Simulation summary

Q: What does PET-OMat-S (machine-learned potential) give for CoCuAl2 (Pmc2_1, orthorhombic) (remark: without LO-TO splitting)?
A: The highest-frequency Γ mode without LO–TO splitting is 437 cm⁻¹.

Q: What does PBE give for hexagonal close-packed Y (remark: without LO-TO splitting)?
A: The highest-frequency Γ mode without LO–TO splitting is 153 cm⁻¹.

Q: What does LDA give for rock-salt LaAs (Fm-3m, cubic) (remark: without LO-TO splitting)?
A: The highest-frequency Γ mode without LO–TO splitting is 133 cm⁻¹.

Q: What does PET-MAD-S 1.6 (machine-learned potential) give for NaHfAl4 (Pm, monoclinic) (remark: without LO-TO splitting)?
A: The highest-frequency Γ mode without LO–TO splitting is 345 cm⁻¹.